trigonal Al3P2As in P3m1, no. 156
functional: DFT-LDA
ΔE_f: -0.6 eV/atom

monoclinic Sr5Se2S2Te in Cm, no. 8
functional: r2SCAN+D4
remark: doubtful: it includes the strain energy of another functional's geometry
ΔE_f: -2.3 eV/atom

hexagonal Ti2WC2Si in P63mc, no. 186
functional: HSE
remark: doubtful: it includes the strain energy of another functional's geometry
ΔE_f: -0.7 eV/atom

tetragonal SiGe in P-4m2, no. 115
functional: SCAN
remark: doubtful: it includes the strain energy of another functional's geometry
ΔE_f: 0.0 eV/atom

monoclinic PdNb2S4Se2 in C2/m, no. 12
functional: r²SCAN
remark: doubtful: it includes the strain energy of another functional's geometry
ΔE_f: -0.9 eV/atom

hexagonal MoIr3 in P63/mmc, no. 194
functional: GGA-PBEsol
ΔE_f: -0.3 eV/atom

cubic CoGaSn in F-43m, no. 216
functional: HSE
remark: doubtful: it includes the strain energy of another functional's geometry
ΔE_f: 0.1 eV/atom

monoclinic K2TeBr3Cl3 in Cm, no. 8
functional: r2SCAN+rVV10
ΔE_f: -1.4 eV/atom

Ca3Hf2ZrN6 in C2/m
functional: SOGGA
ΔE_f: -1.7 eV/atom

monoclinic InAl3P2Sb2 in C2, no. 5
functional: DFT-LDA
ΔE_f: -0.3 eV/atom

cubic NaBaLaWO6 in F-43m, no. 216
functional: r²SCAN
ΔE_f: -2.9 eV/atom

trigonal ZnGa2SiO6 in P-3m1, no. 164
functional: rVV10
ΔE_f: -1.9 eV/atom

rhombohedral CdGa2SiO6 in R3, no. 146
functional: MACE-MPA-0 (machine-learned potential)
ΔE_f: -2.0 eV/atom

tetragonal Zr4TiIn in P4/mmm, no. 123
functional: HSE
ΔE_f: -0.1 eV/atom

orthorhombic Mn2CoB2 in Cmmm, no. 65
functional: PET-OMat-S (machine-learned potential)
ΔE_f: -0.4 eV/atom

Zr6CN5 in P-3m1
functional: HSE
ΔE_f: -1.7 eV/atom

trigonal ruthenium sesquisilicide in P-3m1, no. 164
functional: RPA@r2SCAN
ΔE_f: -0.3 eV/atom

tetragonal Hf3TaN4 in P4/mmm, no. 123
functional: SCAN
ΔE_f: -1.7 eV/atom

orthorhombic Sc6Ir3Cu2Ag in Immm, no. 71
functional: GGA-PBEsol
ΔE_f: -0.7 eV/atom

tetragonal TaIr in P4/mmm, no. 123
functional: PBEsol+SOC
ΔE_f: -0.6 eV/atom

2H-AuAlO2 in P63/mmc, no. 194
functional: r²SCAN
ΔE_f: -2.1 eV/atom

cubic Zr2Rh6B in Fm-3m, no. 225
functional: r²SCAN
ΔE_f: -0.9 eV/atom

rhombohedral CsK3H4S4 in R3m, no. 160
functional: PBEsol+D3(BJ)
remark: doubtful: it includes the strain energy of another functional's geometry
ΔE_f: -0.9 eV/atom

tetragonal HfTiAu2 in P4mm, no. 99
functional: r²SCAN
ΔE_f: -0.5 eV/atom